According to ωB97X-D3(BJ), the transition state of the gas-phase protolysis Si(CH3)3(N(CH3)2) + N2H4 → Si(CH3)2(N(CH3)2)(NHNH2) + CH4 (singlet path) has an imag. freq. (abs. value) of 1038 1/cm and a Hirshfeld group charge Q of the atoms originating from the first reactant of -0.18 e. At the HSE level, substitutional W on the Mo site with an adjacent H adatom in freestanding single-layer 2H-MoSe₂ (remark: the same atoms are lower as another defect; not checked against measurements) shows a formation energy when neutral (from bcc W, H2 gas and bcc Mo) of 2.10 eV. According to HSE, a complex of substitutional Al on the Si site and H in an interstitial position (Al_Si–Hᵢ) in α-quartz SiO₂ (charge -1, spin 1/2, about C1 symmetry, nucleus: O with 2 Si at 1.61 to 1.62 Å, 2.45 Å from the atom with the most spin) (remark: this charge is never the stable one) has a local p-channel spin population (PAW-sphere projection) of 0.014 electrons. According to r2SCAN+rVV10//rev-vdW-DF2, *AlHCl → *AlH + *Cl on the Al/Sc-terminated Al₃Sc(111) facet (remark: this method puts whole depositions too far uphill) has a reaction energy relative to isolated adsorbed species, without coadsorbate interactions of 0.01 eV.